Calculated properties

CoRh [Amm2], on the lattice of FeCo | r2SCAN (remark: doubtful: it relaxed to a cell whose proportions differ from the given one's by over 8%) | density of states N(E) averaged over approximately EF ± 0.2 eV 0.956 states/eV per atom | near-EF spin polarization -19.51 % | highest spin moment of any atom 2.098 μ_B